DFT results

With SCAN+rVV10, we obtain for Co5PdGe3 [Amm2] a density of states N(E) averaged over approximately EF ± 0.2 eV of 0.339 states/eV per atom, a spin polarisation of the electronic states near the Fermi level of -28.16 % and a largest on-site spin moment of 1.348 μB.
With r²SCAN, we obtain for In₄NiGdGe₂ [R3̄m] a density of states N(E) averaged over approximately EF ± 0.2 eV of 0.188 states/eV per atom, a spin polarisation of the electronic states near the Fermi level of 6.16 % and a largest on-site spin moment of 6.793 μB.
With PBEsol, we obtain for CdNi₃ [I4/mmm] a density of states N(E) averaged over approximately EF ± 0.2 eV of 1.134 states/eV per atom, a spin polarisation of the electronic states near the Fermi level of -53.61 % and a largest on-site spin moment of 0.344 μB.
With LDA, we obtain for γ-titanium aluminide [P4/mmm] (-1% uniaxial strain along [001]) a density of states N(E) averaged over approximately EF ± 0.2 eV of 0.906 states/eV per atom, an average band velocity magnitude at EF of 3.669 10⁵ m/s, an energy difference ΔE with respect to the unstrained lattice of 0.620 meV/atom and a σ (uniaxial, tension positive) of -1.050 GPa.
With MS-PBEl, we obtain for Mn2CoIn [F-43m] (remark: doubtful) a density of states N(E) averaged over approximately EF ± 0.2 eV of 0.407 states/eV per atom, an average band velocity magnitude at EF of 2.627 10⁵ m/s, a spin polarisation of the electronic states near the Fermi level of 49.48 % and a largest on-site spin moment of 3.476 μB.
With HSE06, we obtain for D019 WIr3 [P63/mmc] (+1.6% biaxial strain in the (11-20) plane) a density of states N(E) averaged over approximately EF ± 0.2 eV of 0.460 states/eV per atom.
With WC, we obtain for Pd₆FeMn₂ [Fmmm] (+1.5% shear strain between [100] and [010]) (remark: not the ground state) a density of states N(E) averaged over approximately EF ± 0.2 eV of 0.845 states/eV per atom, a spin polarisation of the electronic states near the Fermi level of -28.08 % and a largest on-site spin moment of 3.631 μB.
With HSE06, we obtain for Mo₃W₄ [R3̄m] (-2.4% biaxial strain in the (0001) plane) a density of states N(E) averaged over approximately EF ± 0.2 eV of 0.340 states/eV per atom, an energy difference ΔE with respect to the unstrained lattice of 31.22 meV/atom and an average in-plane stress (σxx + σyy)/2 (tensile > 0) of -13.32 GPa.